zinc blende gallium phosphide, lithium-for-gallium substitution (Li_Ga), charge -2, atom: P with 3 Ga at 2.31 Å and 1 Li at 2.35 Å, 2.3 Å from the defect / HSE06 ΔSCF on r²SCAN geometries (remark: such values missed their lab check, which had only other elements; one k-point can split like atoms by about 0.3 eV) / core-level P 2p binding-energy shift (relative to the perfect crystal): -1.33 eV
ZB indium phosphide, oxygen-phosphorus pair (O_P–P_In), charge +1, atom: P with 3 P at 2.25 Å, part of the defect / r²SCAN ΔSCF (remark: such values missed their lab check, which had only other elements; one k-point can split like atoms by about 0.3 eV) / core-level P 2p binding-energy shift (relative to the perfect crystal): 2.08 eV / initial-state part of the P 2p shift (relative to the perfect crystal): 1.80 eV / final-state (screening) part of the P 2p shift (relative to the perfect crystal): 0.28 eV